First-principles data

r2SCAN+rVV10 predicts that K2CePaS4 (P2/m) has a density of states at the Fermi level with spin-orbit coupling of 0.50 per eV per atom.

DFT-r2SCAN gives Sr3Cu3Si (C2/m) an average atomic basin volume of strontium from Bader analysis of 22.6 Å3, an average atomic basin volume of copper from Bader analysis of 28.2 Å3 and an average atomic basin volume of silicon from Bader analysis of 26.4 Å3.

DFT-r2SCAN predicts that Au$_{7}$Zn (Fm$\bar{3}$m) has a formation energy of -0.05 eV per atom.

DFT-r2SCAN predicts that Sr$_{2}$Ag$_{3}$GaGe$_{4}$ (P$\bar{4}$m2) has a wavelength at the reflectance minimum of 610 nm and a dip reflectance of 49 %.

DFT-r2SCAN gives Cu$_{3}$ZrS$_{4}$ (Amm2) a ρ of 4.72 g/cm3.

DFT-r2SCAN predicts that IrPd5Al6 (Immm) has a reflectance at 450 nm of 26 %, a reflectance at 550 nm of 49 %, a reflectance at 633 nm of 74 % and a reflectance at 650 nm of 78 %.

DFT-r2SCAN gives MgCoP (Pnma) a net spin moment of 0.00 μB/atom.

DFT-r2SCAN predicts that Sr2AgO3 (Immm) has a single-crystal elastic constant C11 of 137 GPa, a single-crystal elastic constant C12 of 29.8 GPa, a single-crystal elastic constant C13 of 44.0 GPa, a single-crystal elastic constant C22 of 230 GPa, a single-crystal elastic constant C23 of 94.5 GPa and a single-crystal elastic constant C33 of 229 GPa.